Simulation summary

According to HSE, the AgPd₆Fe₂ (001) surface in No. 12 (7.6 Å film) has an electron work function of 4.22 eV.

According to GGA-PBEsol, the (110) surface of AuAgIn in I4mm (11.2 Å film) (remark: doubtful) has an electron work function of 4.41 eV.

According to HISS, the (110) surface of SrAuAg in Pnma (6.0 Å film) has an electron work function of 3.40 eV.

At the HSE level, the Rb₃O₄F (100) surface in No. 139 (10.1 Å film) shows an electron work function of 4.06 eV.

According to GGA-PBEsol, a slab cut parallel to the (101̄0) plane of Ni₅Mn (about 7 Å thick ({11-20} on the underlying hexagonal axes), with Co for the outermost Ni) has an electron work function of 4.47 eV.

According to r²SCAN, the Ni₂PtRh (100) surface in No. 119 (7.3 Å film) has an electron work function of 5.01 eV.

According to HISS+SOC, the Zn₃AuNi (010) surface in No. 11 (7.3 Å film) has an electron work function of 4.47 eV.

According to GGA-PBEsol, a (010) film of Y2GeAs (about 11 Å thick (on the ordered crystal's own axes)) has an electron work function of 3.98 eV.

According to HSE, the (100) surface of MgCoGe in P4/nmm (9.6 Å film) has an electron work function of 4.23 eV.

At the r²SCAN level, a slab cut parallel to the (001) plane of Ta₂TiGe₆ (about 14 Å thick ({0001} on the underlying hexagonal axes), with Mo for the outermost Ta) shows an electron work function of 4.51 eV.

At the r²SCAN level, the ZnCu₂Au (100) surface in No. 139 (7.5 Å film) shows an electron work function of 4.49 eV.

At the r²SCAN level, the Sc₆C₂Bi₃ (101) surface in No. 139 (8.7 Å film) shows an electron work function of 3.18 eV.

According to BLYP, the (100) surface of ZrWCoSi2 in I-4m2 (5.6 Å film) has an electron work function of 3.78 eV.

At the rMS-RPBEl level, the PtPdGe (100) surface in No. 119 (9.9 Å film) shows an electron work function of 4.75 eV.

According to vdW-DF-cx, a slab cut parallel to the (010) plane of BiScS₂ (about 7 Å thick ({11-20} on the underlying hexagonal axes)) (remark: doubtful) has an electron work function of 3.91 eV.

According to r²SCAN, the (11-20) surface of Ti2Ta2Ru3Cu in R3m (8.7 Å film) has an electron work function of 4.50 eV.